Simulation summary

| compound | space group | case | method | remark | result |
|---|---|---|---|---|---|
| AgCaF$_3$(11-20) surface | R3c | 8.9 Å thick film | PBEsol | - | surface formation energy 0.46 J m-2 |
| Ge$_{11}$Si | C2 | Ga dopant on a Ge site (site 1 of 6), sublattice concentration 1/44 | rev-vdW-DF2 | doubtful: it includes the strain energy of another functional's geometry | substitutional energy -0.10 eV |
| Cs$_2$SeF$_2$Cl$_4$ | I4/mmm | O dopant on a Cl site, sublattice concentration 1/16 | vdW-DF-cx | - | net magnetic moment of the simulation cell (spin only) 1 Bohr magnetons; maximum atom-resolved spin moment 0.309 Bohr magnetons |
| AlPt$_8$ | - | (100) film, ~8 Å slab cut parallel to the {110} planes of the cubic parent structure | v2-sregTM | - | D(E) averaged from about 0.2 eV below to about 0.2 eV above E$_F$ 1.172 states/eV per atom |
| Zn$_2$Pb$_3$S$_5$(010) surface | C2/m | 4.1 Å thick film | PBEsol | - | VBM depth below vacuum 5.39 eV |
| IrLaGeN(100) surface | P4/nmm | 12.1 Å thick film | HSE06 | - | theoretical E$_g$ 0.00 eV |
| SnInBaH | P3m1 | Ga dopant on an In site, doped with 16.7% gallium | DSH | - | theoretical widest DOS gap near the Fermi level E$_F$ 0.806 eV; theoretical E$_{LUMO}$ − E$_{HOMO}$ 0.806 eV |
| ZrPt4S5Se5 | Cm | sheet, 2 layers | r2SCAN+D3(BJ)-ATM | - | average electron effective mass 0.71 m_0 |
| Ir$_5$Cr(110) surface | P4/mmm | 7.6 Å thick film | r2SCAN+rVV10 | - | work function φ 5.42 eV |
| Ir2Ni | Pnma | (001) surface, 11.8 Å film | HISS | - | D(E) averaged from about 0.2 eV below to about 0.2 eV above E$_F$ 0.870 states/eV per atom |
| CdRb$_2$K$_2$P$_2$ | R3m | - | r2SCAN | - | average electron effective mass 0.29 m_0 |
| Ti$_5$Se$_4$ | I4/m | B dopant on a Se site, sublattice concentration 1/12 | HISS | - | D(E) averaged from about 0.4 eV below to about 0.4 eV above E$_F$ 0.483 states/eV per atom |
| CoNi | C2/m | (001) surface, 3.8 Å film | PBEsol | - | total magnetic moment per atom 1.26 μB/atom |
| Cu$_2$Sr$_2$SSeF$_2$ | P4mm | - | HSE06 | - | theoretical E$_g$ 2.60 eV |
| rhodium(III) bromide (RhBr$_3$) | - | S dopant on a Br site in a sheet, sublattice concentration 1/24 | r2SCAN+D3(BJ)-ATM | - | EA 5.42 eV |
| chromium tetraphosphide (CrP$_4$) | - | (001) film, approximately 11 Å thick | HSE06 | doubtful | theoretical E$_g$ 0.00 eV |